DFT (r2SCAN) predicts that Ga₂InSb₂P [Cmc2₁, #36] has an energy relative to the composition-weighted average of InGa₂P₃ and InGa₂Sb₃ in their Cmc21 forms of 43.47 meV atom⁻¹.